Computed values

LDA+U+SOC run on In2Ni2Te [P-6m2] finished: magnetic moment per atom = 0.04 μ_B/atom